First-principles data

r2SCAN predicts that Sc<sub>5</sub>O<sub>2</sub> [P-1, no. 2] has a lattice constant a of 5.532 Å, a b of 6.131 Å and a length of lattice vector c of 7.650 Å. r2SCAN gives Al<sub>6</sub>Zr<sub>5</sub>Hf [Imm2, no. 44] (close pair) a lattice constant a of 8.545 Å, a b of 10.05 Å, a length of lattice vector c of 10.89 Å and a shortest Hf···Hf pair distance d<sub>min</sub> of 3.305 Å. r2SCAN gives a Ga-for-Ge substitution (Ga<sub>Ge</sub>) (site 4 of 5) in SnGe<sub>8</sub>Si<sub>3</sub> [C2, no. 5] (1 in 24) a lattice constant a of 5.676 Å, a b of 17.08 Å, a length of lattice vector c of 5.665 Å, an average distance from the dopant site to its 4 nearest neighbors of 2.449 Å and a relative change in volume per atom of 0.004 %. r2SCAN predicts that SnGe<sub>7</sub> [C2/m, no. 12] has a lattice constant a of 14.20 Å, a b of 8.196 Å and a length of lattice vector c of 7.091 Å. r2SCAN predicts that PtKF<sub>6</sub> [R-3m, no. 166] has a lattice constant a of 7.505 Å, a length of lattice vector c of 7.282 Å, a mass density of 4.883 g/cc, a mean nearest-neighbour distance of 2.012 Å and a shortest interatomic distance of 1.898 Å. r2SCAN gives Al<sub>3</sub>Ga<sub>2</sub>In<sub>3</sub>N<sub>8</sub> [Cmm2, no. 35] a lattice constant a of 6.552 Å, a b of 6.555 Å and a length of lattice vector c of 9.277 Å. r2SCAN predicts that a Li-for-Pd substitution (Li<sub>Pd</sub>) (site 2 of 2) in Pd<sub>3</sub>W [I4/mmm, no. 139] (16.7% Li) has a lattice constant a of 3.793 Å, a length of lattice vector c of 8.135 Å, an average distance from the dopant site to its 12 nearest neighbors of 2.746 Å and a relative change in volume per atom of -1.359 %. r2SCAN predicts that In<sub>7</sub>CdP<sub>4</sub>As<sub>3</sub>Sb [P1, no. 1] (far pair) has a lattice constant a of 8.469 Å, a b of 8.554 Å, a length of lattice vector c of 14.34 Å and a shortest Cd···Cd pair distance d<sub>min</sub> of 5.746 Å. r2SCAN predicts that LiNaSiH<sub>6</sub> [P312, no. 149] has a lattice constant a of 4.654 Å and a length of lattice vector c of 4.668 Å. r2SCAN predicts that a Si-for-In substitution (Si<sub>In</sub>) (site 2 of 2) in Ga<sub>2</sub>In<sub>2</sub>ScN<sub>5</sub> [Cm, no. 8] (1 in 6) has a lattice constant a of 11.02 Å, a b of 3.335 Å, a length of lattice vector c of 8.229 Å, an average distance from the dopant site to its 4 nearest neighbors of 1.783 Å and a relative change in volume per atom of -2.728 %. r2SCAN gives a Mo-for-Mn substitution (Mo<sub>Mn</sub>) in Ni<sub>4</sub>Co<sub>2</sub>FeMn [P-4m2, no. 115] (1 in 4) a lattice constant a of 3.571 Å, a length of lattice vector c of 6.970 Å, an average distance from the dopant site to its 12 nearest neighbors of 2.523 Å and a relative change in volume per atom of 0.446 %. r2SCAN predicts that IrNi6Cu [P4/mmm] has a lattice constant a of 3.564 Å and a length of lattice vector c of 7.040 Å. r2SCAN gives a Hf-for-Ca substitution (Hf<sub>Ca</sub>) (site 2 of 3) in Ca<sub>5</sub>Sr<sub>3</sub> [Cmmm, no. 65] (1 in 20) a lattice constant a of 11.52 Å, a b of 11.56 Å, a length of lattice vector c of 5.588 Å, an average distance from the dopant site to its 12 nearest neighbors of 3.876 Å and a relative change in volume per atom of -2.901 %. r2SCAN predicts that a P-for-N substitution (P<sub>N</sub>) in Ca<sub>2</sub>N [R-3m, no. 166] (1 in 16) has a lattice constant a of 3.631 Å, a length of lattice vector c of 19.37 Å, an average distance from the dopant site to its 6 nearest neighbors of 2.703 Å and a relative change in volume per atom of 2.549 %. r2SCAN gives a Hf-for-Ta substitution (Hf<sub>Ta</sub>) (next to 6 N) in Nb<sub>4</sub>Ta<sub>2</sub>CN<sub>5</sub> [Pmm2, no. 25] (1 in 8) a lattice constant a of 2.873 Å, a b of 2.973 Å, a length of lattice vector c of 15.42 Å, an average distance from the dopant site to its 6 nearest neighbors of 2.252 Å and a relative change in volume per atom of 0.411 %. HSE06 gives a Sb-for-Ca substitution (Sb<sub>Ca</sub>) (site 2 of 3) in Hf<sub>4</sub>Ca<sub>3</sub>SrO<sub>12</sub> [Pm, no. 6] (1 in 6) a lattice constant a of 5.664 Å, a b of 8.062 Å, a length of lattice vector c of 5.756 Å, an average distance from the dopant site to its 8 nearest neighbors of 2.835 Å and a relative change in volume per atom of 1.337 %.